Nb6Zn7 (space group R-3m)
functional: r²SCAN
reflectance (450 nm): 52 %
reflectance (550 nm): 58 %
reflectance (633 nm): 57 %
reflectance (650 nm): 57 %

monoclinic Zn₂Au₈Pt (space group C2/m, #12)
functional: r²SCAN
reflectance (450 nm): 50 %
reflectance (550 nm): 61 %
reflectance (633 nm): 70 %
reflectance (650 nm): 71 %

hexagonal Ga₂Pd₄HfSc (space group P-6m2, #187)
functional: r²SCAN
reflectance (450 nm): 47 %
reflectance (550 nm): 34 %
reflectance (633 nm): 40 %
reflectance (650 nm): 44 %

LaMgIr2Ga2 (space group P-3m1)
functional: r²SCAN
reflectance (450 nm): 57 %
reflectance (550 nm): 55 %
reflectance (633 nm): 55 %
reflectance (650 nm): 55 %